First-principles data

TiLuSi in P4/nmm (on the lattice of LuTiGe) was studied in WC, where its mean density of states in a window of roughly ±0.2 eV centred on EF equals 0.890 states/eV per atom.
Within DFT-r2SCAN, AlScYIn in F-43m is found to have a mean density of states in a window of roughly ±0.2 eV centred on EF of 0.452 states/eV per atom, a Fermi velocity averaged over the Fermi surface of 3.552 10⁵ m/s, a polarization-averaged intraband plasma energy of 3.443 eV and a product of resistivity and electron mean free path, averaged over directions of 22.42 10⁻¹⁶ Ω m².
Measurements on Pd3Fe (Pm-3m) find an ordered moment of 2.86 μB (Cu3Au type, for Fe). L12 Pd3Fe was studied in OFR2, where its mean density of states in a window of roughly ±0.2 eV centred on EF equals 0.807 states/eV per atom, its Fermi velocity averaged over the Fermi surface equals 3.279 10⁵ m/s, its spin polarisation in the vicinity of the Fermi level equals -45.05 % and its highest spin magnetic moment among all atomic sites equals 3.312 μ_B.
WNbS3Se in P3m1 was studied in DFT (LDA), where its mean density of states in a window of roughly ±0.2 eV centred on EF equals 0.468 states/eV per atom.
Zn2CuSi in Pmm2 (on the lattice of CuZn2Al) was studied in LDA (VWN), where its mean density of states in a window of roughly ±0.2 eV centred on EF equals 0.345 states/eV per atom.
ordered SrRu2SiAs0.5P0.5 in Amm2 (-3% uniaxial strain along [010], other dimensions held) was studied in DFT-r2SCAN, where its mean density of states in a window of roughly ±0.2 eV centred on EF equals 0.447 states/eV per atom, its strain energy equals 14.90 meV/atom and its axial stress under uniaxial loading (tensile positive) equals -8.791 GPa.
Within DFT-HSE06, InNbTa2 in P4/mmm (on the lattice of Zr2NbIn) is found to have a mean density of states in a window of roughly ±0.2 eV centred on EF of 0.464 states/eV per atom.
WNbRuNi in Pmmm was studied in DFT-PBEsol, where its mean density of states in a window of roughly ±0.2 eV centred on EF equals 0.732 states/eV per atom, its Fermi velocity averaged over the Fermi surface equals 4.944 10⁵ m/s, its Voigt–Reuss–Hill shear modulus equals 101.7 GPa, its Young's modulus E in the Hill approximation equals 270.7 GPa, its polarization-averaged intraband plasma energy equals 6.701 eV and its product of resistivity and electron mean free path, averaged over directions equals 6.806 10⁻¹⁶ Ω m².